1. gas-phase reaction MoOCl4 + Si(OH)(OSiH3)3 → MoO(OH)Cl3 + SiCl(OSiH3)3, second reactant: a molecular model of a lone silanol; surface modeled: silica: r2SCAN-D4//ωB97X-D3(BJ) (remark: not checked against measurements) activation enthalpy at 298 K (from separated reactants, singlet path) 53.4 kJ/mol
2. HCHO adsorbed on α-cristobalite SiO2(101) with 2.4 –OSi(CH3)3 and 2.4 –OH per nm², coverage 0.61 per nm², intact: r2SCAN+rVV10 (remark: distant slab atoms move, so it may depend on the cell's size; one of several forms of this termination; at best metastable, as a reacted form is lower in r2SCAN+rVV10) deformation energy of the surface 0.19 eV, deformation energy of the adsorbate 0.01 eV, interaction energy of the deformed adsorbate and surface -0.80 eV, nonlocal dispersion term of the adsorption energy -0.21 eV, zero-point energy change on adsorption 0.08 eV, highest harmonic wavenumber of the adsorbate 3036 cm-1
3. amorphous InGaZnO4 with 6.9 OH per nm², N atom (bonded to 2 C and Zr; accepting an H bond from O; one of 3 alike) of intact adsorbed Zr(NMe2)4, coverage 0.86 per nm²: r2SCAN on r2SCAN+rVV10 geometries (remark: one small patch, and a learned potential made the glass; the surface is metastable, as it has a lower form; at best metastable, as a reacted form is lower) Bader charge of N (ground state) -1.29 e, Bader charge of N (with the core hole, counting its charge) -1.21 e, adsorbate's gain of Bader electrons with the core hole (which overstates the charge transfer) 0.16, range of the initial-state N 1s shifts over the like atoms (highest less lowest) 0.46 eV
4. Mo-substitutional Fe in freestanding ML 2H-MoS2: HSE06 (remark: a hybrid suits the metal reservoir poorly; not checked against measurements) formation energy when neutral (from bcc Fe and bcc Mo) 4.01 eV